DFT results

DFT (r2SCAN) run on Er6Mg23 [Fm-3m], H interstitial defect (H_{i}) (remark: in a cell of 29 atoms) finished: binding energy (BE) of one additional H atom = 0.88 eV, V(host + one H atom) − V(host) = 0.6 Å^3
DFT (r2SCAN) run on ternary skutterudite Rh2Ge3Se3 [R-3] finished: bulk modulus B_0 = 110 GPa
hybrid DFT (HSE06) run on AlSiS3 [P-1] finished: calculated min. direct gap = 3.43 eV
DFT (r2SCAN) run on NbCuAg [P4/nmm] finished: E_f = 0.07 eV atom⁻¹
DFT (r2SCAN) run on NaNi2SnTe2 [P6_3/mmc] finished: D_calc = 6.58 g/cm3, energy relative to competing phases = 19 meV atom⁻¹, cohesive energy (E_coh) = 3.48 eV atom⁻¹, density of states at the Fermi level = 0.35 per eV per atom
DFT (r2SCAN) run on CoNi2 (0001) [P6_3/mmc] finished: γ_surf = 1.97 J/m2
DFT (r2SCAN) run on MgZr3CN3 [Pm-3m] finished: D_calc = 6.10 g/cm3, energy relative to competing phases = -16 meV atom⁻¹, cohesive energy (E_coh) = 6.68 eV atom⁻¹, density of states at the Fermi level = 0.12 per eV per atom
hybrid DFT (HSE06) run on KNa7Ba4Mg4(PO4)8 [P1] finished: calculated band-gap energy = 6.95 eV